First-principles data

When the interface of InGaP (In content 31.25%) with GaAs grown on In0.3125Ga0.6875P(001) is calculated with HSE06 with spin–orbit coupling, the electron barrier from the first layer into the second is -0.230 eV, the hole barrier from the first layer into the second is -0.531 eV, the calculated first layer's gap is 2.14 eV and the calculated second layer's gap is 1.38 eV.
When the interface of AlGaN (Al content 43.75%) with AlGaN (Al content 56.25%) grown on GaN(0001) is calculated with HSE06 with spin–orbit coupling, the electron barrier from the first layer into the second is 0.166 eV, the calculated first layer's gap is 4.00 eV and the calculated second layer's gap is 4.22 eV.
When the interface of GaAsP (P content 12.5%) with Al0.6875Ga0.3125As0.125P0.875 grown on GaAs(001) is calculated with HSE06 with spin–orbit coupling, the electron barrier from the first layer into the second is -0.200 eV, the hole barrier from the first layer into the second is 0.632 eV, the calculated first layer's gap is 1.40 eV and the calculated second layer's gap is 1.83 eV.
When the interface of GaSb with AlGaSb (Al content 62.5%) grown on GaSb(001) is calculated with HSE06 with spin–orbit coupling, the electron barrier from the first layer into the second is 0.436 eV, the hole barrier from the first layer into the second is 0.277 eV, the calculated first layer's gap is 0.589 eV and the calculated second layer's gap is 1.30 eV.